Simulation summary

When a (100) slab of La2Rh2Pd (space group #127) (3.7 Å film) is calculated with HISS, the DOS within ~0.2 eV of E_F is 0.474 states/eV per atom.

We ran TM on a (001) slab of La2In (space group #62) (9.8 Å film) and found that its E_vac − E_F is 3.24 eV.

When ordered Hf0.75Ti0.25Se2 (space group #164) is calculated with rev-vdW-DF2, the DOS within ~0.4 eV of E_F is 0.219 states/eV per atom and the mixing enthalpy with respect to P-3m1 HfSe2 and P-3m1 TiSe2 is 12.32 meV per atom.

We ran DFT-PBEsol on Fe2Co (space group P-3m1) and found that its DOS within ~0.4 eV of E_F is 0.827 states/eV per atom, its spin polarization P close to the Fermi level is -34.32 % and its maximum site-projected spin moment is 2.574 μ_B.